Computed values

| formula | case | functional | remark | result |
|---|---|---|---|---|
| underdense amorphous InGaZnO4 of density 5.24 g/cm³ | O atom (bonded to 2 In and 2 Zn; 2.82 Å from the defect) at an O vacancy (charge 0; the missing O was bonded to 1 Ga and 3 Zn; nearest metals Ga at 1.6 Å, Zn at 1.7 Å, Zn at 2.5 Å, Zn at 2.6 Å and Zn at 3.7 Å) | LAK on r²SCAN geometries | such values missed their lab check; a learned potential made the glass | quadrupole coupling C_Q of ¹⁷O 3.18 MHz |
| a-In–Ga–Zn–O with cation ratio In:Ga:Zn = 2:1:1 | O atom (bonded to 3 In and 1 Ga at 2.07 to 2.21 Å), melt-quench model no. 4, without defects | HSE06 on r²SCAN geometries | such values missed their lab check; a learned potential made the glass | quadrupole coupling C_Q of ¹⁷O 2.99 MHz |
| a-In–Ga–Zn–O with cation ratio In:Ga:Zn = 1:1:2 | O atom (bonded to 1 In, 1 Ga and 2 Zn; 3.99 Å from the defect) at an O vacancy holding one H (charge +1; as H on metal; the missing O was bonded to 1 Ga and 2 Zn; nearest metals Zn at 1.7 Å, Zn at 1.8 Å, Ga at 2.6 Å, Zn at 3.1 Å and Ga at 3.2 Å) | HSE06 on r²SCAN geometries | such values missed their lab check; a learned potential made the glass | quadrupole coupling C_Q of ¹⁷O 2.77 MHz |
| amorphous Ga2O3 (a-Ga2O3) | O atom (bonded to 4 Ga; 3.75 Å from the defect) at interstitial H (charge -1; as a hydroxyl; nearest metals Ga at 2.4 Å, Ga at 2.4 Å, Ga at 2.5 Å, Ga at 2.8 Å and Ga at 3.2 Å) | HSE06 on r²SCAN geometries | such values missed their lab check; a learned potential made the glass; metals trap two of the electrons, and in HSE06 such forms are almost never as stable as charge +1; includes a lasting rearrangement of the glass; the sign means little, as η is near 1 | quadrupole coupling C_Q of ¹⁷O 3.00 MHz |
| amorphous In-Ga mixed oxide with a molar In-to-Ga ratio of 3:1 | O atom (bonded to 4 In at 2.11 to 2.19 Å), melt-quench model no. 4, without defects | r2SCAN | such values missed their lab check; a learned potential made the glass | quadrupole coupling C_Q of ¹⁷O -1.07 MHz; field-gradient asymmetry η 0.76 |
| a-In–Ga–Zn–O with cation ratio In:Ga:Zn = 1:3:2 | O atom (bonded to 2 Ga and 1 Zn; 3.81 Å from the defect) at interstitial H (charge +1; as a hydroxyl; nearest metals Zn at 2.4 Å, In at 2.5 Å, In at 2.8 Å, Ga at 2.9 Å and Zn at 2.9 Å) | LAK on r²SCAN geometries | such values missed their lab check; a learned potential made the glass | quadrupole coupling C_Q of ¹⁷O 4.35 MHz |
| amorphous Ga-Zn mixed oxide with a molar Ga-to-Zn ratio of 1:5 | O atom (bonded to 1 Ga and 3 Zn; 3.15 Å from the defect) at interstitial H (charge +1; as a hydroxyl; nearest metals Ga at 2.3 Å, Zn at 2.6 Å, Ga at 2.7 Å, Zn at 2.9 Å and Zn at 3.1 Å) | r2SCAN | such values missed their lab check; a learned potential made the glass | quadrupole coupling C_Q of ¹⁷O 2.26 MHz; field-gradient asymmetry η 0.56 |
| a-In–Ga–Zn–O with cation ratio In:Ga:Zn = 3:1:2 | O atom (bonded to 2 In and 1 Ga; 3.42 Å from the defect) at an O vacancy (charge 0; the missing O was bonded to 1 In and 3 Zn; nearest metals In at 1.7 Å, Zn at 2.0 Å, Zn at 2.3 Å, Zn at 2.5 Å and Zn at 3.4 Å) | r2SCAN | such values missed their lab check; a learned potential made the glass; it may ionize in a larger cell | quadrupole coupling C_Q of ¹⁷O 5.38 MHz; field-gradient asymmetry η 0.60 |
| amorphous In-Ga-Zn oxide (In:Ga:Zn = 4:1:1) | O atom (bonded to 2 In and 2 Ga at 1.93 to 2.27 Å), defect-free, quenched sample 3 | LAK on r²SCAN geometries | such values missed their lab check; a learned potential made the glass | quadrupole coupling C_Q of ¹⁷O 3.63 MHz |
| a-In–Ga–Zn–O with cation ratio In:Ga:Zn = 10:1:1 | O atom (bonded to 3 In and 1 Ga; 2.61 Å from the defect) at an O vacancy (charge +2; the missing O was bonded to 3 In; nearest metals In at 1.9 Å, In at 2.2 Å, In at 2.6 Å, In at 3.5 Å and In at 3.7 Å) | HSE06 on r²SCAN geometries | such values missed their lab check; a learned potential made the glass; the structure isn't a minimum in HSE06; includes a lasting rearrangement of the glass | quadrupole coupling C_Q of ¹⁷O 2.77 MHz |
| amorphous In-Ga-Zn oxide (In:Ga:Zn = 3:1:1) | O atom (bonded to 2 In and 1 Ga; 3.04 Å from the defect) at an O vacancy holding one H (charge -1; as H on metal; the missing O was bonded to 2 In and 2 Zn; nearest metals Zn at 2.0 Å, In at 2.3 Å, In at 2.4 Å, Ga at 2.5 Å and Zn at 2.6 Å) | r2SCAN | such values missed their lab check; a learned potential made the glass; it may ionize in a larger cell; metals trap two of the electrons, and in HSE06 such forms are almost never as stable as charge +1 | quadrupole coupling C_Q of ¹⁷O 3.26 MHz; field-gradient asymmetry η 0.55 |
| amorphous In2O3 (a-In2O3) | O atom (bonded to 4 In at 2.12 to 2.48 Å), melt-quench model no. 1, without defects | r²SCAN with semicore states | such values missed their lab check; a learned potential made the glass | quadrupole coupling C_Q of ¹⁷O 2.69 MHz |